crystal & case & functional & mean length of the stretching bonds [Å] \\
\hline
hydroxylated (101) face of α-cristobalite SiO$_{2}$ with 4.9 OH nm⁻² present as single silanols & band of the symmetric C-H stretch of CH3 bonded to Si (3 modes per cell) at the reacting site before the step O-SiMe3* + MgCp2 → O-Mg(C5H5)* + Si(C5H5)Me3 (earlier: SiMe3(NMe2) binds at O-H and loses NMe2 as HNMe2), 1.6 nm² cell & rev-vdW-DF2 & 1.103 \\